At the r2SCAN on HSE06 geometries level, a pair made of an interstitial Ni atom and Ga at a substitutional site in diamond cubic Si (charge 0, spin 1/2, about Cs symmetry, nucleus: Si with 1 Ni at 2.33 Å, 3 Si at 2.34 to 2.37 Å and 1 Ga at 2.55 Å, 2.33 Å from the atom with the most spin, mean of 2 alike) (remark: the isotropic part lacks core polarization) shows an A_iso(²⁹Si) of -9.34 MHz and an anisotropic ²⁹Si hyperfine constant b (A∥ = a + 2b) of -10.4 MHz. According to ωB97M-V/SMD//B3LYP-D4 with no outer waters, the aqueous conversion of [Sc(C3H2O4)2(H2O)2]⁻ (octahedral, singlet, ligand bound by 4 carboxyl O) to [Sc(C3H2O4)2(H2O)3]⁻ (pentagonal bipyramidal, singlet, ligand bound by 4 carboxyl O) (balanced by liquid water; ligand, in any protonation state: malonate) (remark: not checked against measurements) has a change in standard Gibbs free energy at 25 °C of 28.5 kJ mol⁻¹.